DFT results

Compound & Space group & System & Functional & Remark & Result \\
\hline
BaZrAs₂O₈ & P3̄m1, trigonal & - & r²SCAN & - & electron band mass 0.70 m0 \\
rock salt indium monoarsenide & - & -1.5% uniaxial strain parallel to [110] & r²SCAN & - & mean density of states in a window of roughly ±0.2 eV centred on E_F 0.532 states/eV per atom; mean Fermi velocity ⟨v_F⟩ 7.945 10⁵ m/s; E_strain 1.460 meV per atom; axial stress under uniaxial loading (tensile positive) -1.387 GPa \\
MgGaAlSeS2Te & P1 & -1.6% biaxial strain in the (001) plane & HSE12 & - & average volume per atom 25.2 Å³ per atom \\
Na₂SrPbI₆ & R3, rhombohedral & - & PBEsol+D3 & - & average volume per atom 38.7 Å³ per atom \\
Ni₃Zn & P4/mmm, tetragonal & - & r²SCAN & without LO-TO splitting & highest phonon wavenumber at q = 0 (without LO–TO splitting) 282 1/cm \\
CaYIrRh₃ & R3m, rhombohedral & - & PET-OMAD-S (machine-learned potential) & - & v_t (polycrystal) 2.583 km s⁻¹; Θ_D (elastic) 333.3 K \\
ScInAl₂O₆ & P3̄m1, trigonal & under 12 GPa & HSE06 & - & average volume per atom 10.1 Å³ per atom \\
CsRbThBaS₄ & P2/m, monoclinic & - & PBEsol & - & lowest zone-centre optic mode frequency (negative when imaginary) 44.52 1/cm; average high-frequency dielectric constant 4.623; isotropically averaged refractive index n(λ → ∞) 2.150 \\